Calculated properties

gaseous Pb(NEtMe)4; PBE0-D3(BJ); r_min(Pb–N), centre to ligand 2.127 Å; maximum Pb-N distance between the central atom and its ligands 2.171 Å; partial charge on the central Pb from IAO population analysis 1.25 e; atoms-in-molecules (AIM) charge of the central Pb atom 1.70 e